When (La_Hf, V_O) defect pair at the 180° domain wall parallel to (010) in the polar orthorhombic Pca2₁ phase of HfO<sub>2</sub> (same sign of tetragonal distortion in both domains, no polar-layer offset, defect of charge +1 at fractional coordinates (0, 0, 0) and (-0.25, -0.25, -0.25) of the paraelectric parent, 3-coordinated oxygen site, wall area 53 Å² per defect) is calculated with r2SCAN+rVV10 (remark: the defect changes its form as the wall passes), the shortest La bond length in the preferred domain is 2.19 Å and the Bader partial charge of the lanthanum atom in its preferred domain is 2.11 e.